C26H18Se2 (space group P-1), at 2 GPa | HSE06+D3 | maximum first-shell bond length around hydrogen 1.083 Å | relative volume change -12.14 %
C4H6O2 (space group Fdd2, #43) | HSE06+D3 | maximum first-shell bond length around hydrogen 1.094 Å
C34H44 (space group P-1, #2) | HSE06+D3 | maximum first-shell bond length around hydrogen 1.098 Å
C18H4Cl4As4S4 (space group P-1, #2), at p = 1 GPa | r²SCAN+D3(BJ) | maximum first-shell bond length around hydrogen 1.083 Å | relative volume change -6.612 %
C10H4Cl2N2S (space group P-1), at 1.5 GPa | HSE06+D3 | maximum first-shell bond length around hydrogen 1.082 Å | relative volume change -10.36 %
Br1 Cl1 H4 Hg2 N2 (space group Pmm2, #25) | hybrid DFT (HSE06) | maximum first-shell bond length around hydrogen 1.022 Å
C3H6NSb (space group C2/c, #15), at p = 1 GPa | r²SCAN+D3(BJ) | maximum first-shell bond length around hydrogen 1.087 Å | relative volume change -7.838 %
C20H16Br2 (space group P-1, #2), at p = 1.5 GPa | HSE06+D3 | maximum first-shell bond length around hydrogen 1.084 Å | relative volume change -10.12 %